First-principles data

| compound | system | method | remark | result |
|---|---|---|---|---|
| hydroxylated wurtzite ZnO(0001) (5.6 bridging OH/nm²) | F atom (in C2F3O2; bonded to C; one of 3 alike) of the adsorbed product of the step OH* + CF3COOH → O2CCF3* + H2O, coverage = 0.92/nm2 | HSE06 ΔSCF on r²SCAN+rVV10 geometries | not checked against measurements; the slab has an unscreened polarization field; the product may have lower forms | F 1s binding energy shift relative to F bonded to C in gas-phase CF₃COOH -2.47 eV |
| an isolated pair of neutral Cu and Sr atoms | lowest electronic state found | scalar-relativistic r²SCAN | - | energy of the HOMO with the atoms 1.2 Å apart -2.67 eV; energy of the HOMO with the atoms 1.3 Å apart -2.65 eV; energy of the HOMO with the atoms 1.4 Å apart -2.60 eV; energy of the HOMO with the atoms 1.5 Å apart -2.53 eV; energy of the HOMO with the atoms 1.6 Å apart -2.43 eV; energy of the HOMO with the atoms 1.8 Å apart -2.99 eV |